Simulation summary

Compound, Method, Valence offset (film less substrate) [eV], Conduction offset (film less substrate) [eV]
Cm InGa3N4(010) [wurtzite (11-20)] on Cmc21 Ca3Ti2O7(100), r2SCAN+rVV10 with HSE06 band edges, 2.40, 0.557